DFT results

With r²SCAN, we obtain for TaReAs in Pnma a shear modulus of 72 GPa and a Young's modulus of 196 GPa. With r2SCAN+rVV10, we obtain for Cu2SnSe2S in Cc, no. 9 a shear modulus of 26 GPa and a Young's modulus of 69 GPa. With r²SCAN, we obtain for TiAlGe in Cmcm a shear modulus of 84 GPa and a Young's modulus of 203 GPa. Calculations on VMo2O6 in Pmn21, no. 31 with r2SCAN+U yield a shear modulus of 98 GPa and a Young's modulus of 259 GPa.